First-principles data

| Compound | Space group | Theory | Shear modulus of elasticity [GPa] | Modulus of elasticity in tension [GPa] | Poisson's ratio (μ) | D_calc [g cm⁻³] | K [GPa] | Universal anisotropy index A^U |
|---|---|---|---|---|---|---|---|---|
| lanthanum yttrium zirconium oxide (La₃YZr₄O₁₄) | R3̄m, no. 166 | r²SCAN | 90.7 | 231 | 0.27 | 5.87 | 171 | 0.01 |
| zirconium niobium silicide (ZrNbSi) | Pnma, no. 62 | r²SCAN | 92.8 | 233 | 0.26 | 6.50 | 159 | 0.30 |
| C1 Si2 W2 Y2 | C2/m, no. 12 | r²SCAN | 84.0 | 213 | 0.27 | 8.29 | 153 | 0.69 |
| neodymium chromium boride (NdCrB₄) | Pbam, no. 55 | r²SCAN | 189 | 427 | 0.13 | 6.29 | 191 | 0.09 |
| magnesium zirconium nitride (Mg₃Zr₃N) | Fd3̄m, no. 227 | r²SCAN | 55.1 | 139 | 0.26 | 4.58 | 96.3 | 0.08 |
| indium tungsten oxide (In₃WO₇) | P1, no. 1 | r²SCAN+U | 70.8 | 187 | 0.32 | 7.94 | 172 | 0.52 |
| cesium neptunium fluoride (Cs₂NpF₆) | P3̄m1, no. 164 | r²SCAN | 11.3 | 29.2 | 0.29 | 5.46 | 23.1 | 0.34 |
| Hf-Co-Rh compound Hf₅Co₄Rh | P4/mmm, no. 123 | r²SCAN | 77.2 | 199 | 0.29 | 12.6 | 159 | 0.02 |
| Sc-Zn-In compound Sc₅ZnIn₄ | P4/mmm, no. 123 | r²SCAN | 32.3 | 84.6 | 0.31 | 5.77 | 73.6 | 5.3 |
| zinc phosphorus triselenide | R3̄, no. 148 | r²SCAN+rVV10 | 18.2 | 46.0 | 0.26 | 4.86 | 25.4 | 4.0 |
| PdPt6Zn2 | C2/m | r²SCAN | 57.0 | 158 | 0.38 | 17.5 | 225 | 1.1 |
| Ag2 S1 Te1 | Cmc2₁, no. 36 | r²SCAN+rVV10 | 8.8 | 24.9 | 0.42 | 6.43 | 47.1 | 7.5 |